LDA run on TaAl5 (space group P6322, #182) finished: N(E) within ~0.4 eV of E_F = 0.527 states/eV per atom
PBE run on HfNb3B8 (space group P6/mmm, #191) finished: N(E) within ~0.4 eV of E_F = 0.303 states/eV per atom
LDA run on Sr (space group Im-3m) finished: N(E) within ~0.4 eV of E_F = 1.170 states/eV per atom
PBE run on AlB2-type HfB2 (space group P6/mmm) finished: N(E) within ~0.4 eV of E_F = 0.093 states/eV per atom
PBE run on HfScN2 (space group P4/mmm, #123) finished: N(E) within ~0.4 eV of E_F = 0.209 states/eV per atom, energy relative to the composition-weighted average of HfN and ScN in their Fm-3m forms = -85.65 meV per atom
rSCAN run on InW3 (space group Fm-3m, #225) finished: N(E) within ~0.4 eV of E_F = 0.736 states/eV per atom
PBEsol run on La4PSe3 (space group Pm-3m, #221) finished: N(E) within ~0.4 eV of E_F = 0.486 states/eV per atom, isotropic shear modulus μ (Hill approximation) = 41.17 GPa, polycrystalline Young's modulus (Hill) = 105.3 GPa, ω_max(Γ) of the simulation cell = 220.8 1/cm, ν (Hill average) = 0.279, isotropic aggregate V_P = 4.612 km s⁻¹
r2SCAN run on pyrite-type AuSb2 finished: N(E) within ~0.4 eV of E_F = 0.394 states/eV per atom
revTPSS run on hexagonal VB2 finished: N(E) within ~0.4 eV of E_F = 0.379 states/eV per atom
PBEsol run on CsCl-type RhZn finished: N(E) within ~0.4 eV of E_F = 0.925 states/eV per atom, isotropic shear modulus μ (Hill approximation) = 83.27 GPa, polycrystalline Young's modulus (Hill) = 219.4 GPa, elastic stiffness constant C11 = 264.3 GPa, elastic stiffness constant C12 = 168.2 GPa, elastic stiffness constant C44 = 120.3 GPa
PBE+D4 run on Li2MgAg3 (space group P-3m1, #164) finished: N(E) within ~0.4 eV of E_F = 0.306 states/eV per atom, energy relative to the composition-weighted average of MgAg and LiAg in their Pm-3m forms = 0.674 meV per atom
PBEsol run on RuOs3Al4 (space group Im-3m, #229) finished: N(E) within ~0.4 eV of E_F = 0.687 states/eV per atom, isotropic shear modulus μ (Hill approximation) = 123.5 GPa, polycrystalline Young's modulus (Hill) = 317.6 GPa, ω_max(Γ) of the simulation cell = 368.3 1/cm, energy relative to the composition-weighted average of OsAl and RuAl in their Pm-3m forms = 1.640 meV per atom, ν (Hill average) = 0.286
PBEsol run on HfV2B6 (space group R-3m, #166) finished: N(E) within ~0.4 eV of E_F = 0.397 states/eV per atom, isotropic shear modulus μ (Hill approximation) = 232.5 GPa, polycrystalline Young's modulus (Hill) = 545.8 GPa, ω_max(Γ) of the simulation cell = 940.9 1/cm, energy relative to the composition-weighted average of HfB2 and VB2 in their P6/mmm forms = 79.02 meV per atom, ν (Hill average) = 0.174
PBEsol run on CaMg2 (space group P63/mmc, #194) finished: N(E) within ~0.4 eV of E_F = 0.680 states/eV per atom
PBE+D3 run on rocksalt CdO (remark: doubtful) finished: N(E) within ~0.4 eV of E_F = 0.049 states/eV per atom
PBE run on AgIr3 (space group Pm-3m, #221) finished: N(E) within ~0.4 eV of E_F = 1.474 states/eV per atom, alloy formation energy referenced to the Fm-3m phases of iridium and silver = 481.6 meV per atom
PBE run on LaLuS2 (space group P4/mmm, #123) finished: N(E) within ~0.4 eV of E_F = 0.464 states/eV per atom, energy relative to the composition-weighted average of LaS and LuS in their Fm-3m forms = 107.7 meV per atom
r2SCAN run on OsC2 (space group Immm), on the lattice of OsB2 finished: N(E) within ~0.4 eV of E_F = 0.277 states/eV per atom, directionally averaged bare plasma frequency = 4.959 eV, direction-averaged ρλ = 12.13 10⁻¹⁶ Ω m²
LDA run on Ta2VB6 (space group R-3m) finished: N(E) within ~0.4 eV of E_F = 0.390 states/eV per atom
AM05 run on NiBiSe (space group P213), on the lattice of PtBiSe finished: N(E) within ~0.4 eV of E_F = 0.601 states/eV per atom
PBEsol run on ZrTiC2 (space group P4/mmm, #123) finished: N(E) within ~0.4 eV of E_F = 0.170 states/eV per atom, isotropic shear modulus μ (Hill approximation) = 173.4 GPa, polycrystalline Young's modulus (Hill) = 420.1 GPa, ω_max(Γ) of the simulation cell = 639.8 1/cm, energy relative to the composition-weighted average of ZrC and TiC in their Fm-3m forms = 99.18 meV per atom, ν (Hill average) = 0.211
PBEsol run on TiAl (space group P-3m1, #164), periodic 2/2 multilayer finished: N(E) within ~0.4 eV of E_F = 0.786 states/eV per atom, directionally averaged bare plasma frequency = 4.380 eV, basal-plane Drude plasma energy ħω_p = 5.050 eV, free-carrier plasma energy in the c direction = 2.558 eV, direction-averaged ρλ = 11.07 10⁻¹⁶ Ω m², ab-plane ρ × λ = 8.397 10⁻¹⁶ Ω m²
LDA run on ScNi2Si2 (space group Fmmm, #69) finished: N(E) within ~0.4 eV of E_F = 0.640 states/eV per atom
PBEsol run on LuRu (space group Pm-3m, #221) finished: N(E) within ~0.4 eV of E_F = 0.994 states/eV per atom, isotropic shear modulus μ (Hill approximation) = 59.65 GPa, polycrystalline Young's modulus (Hill) = 156.9 GPa, elastic stiffness constant C11 = 238.4 GPa, elastic stiffness constant C12 = 93.43 GPa, elastic stiffness constant C44 = 52.35 GPa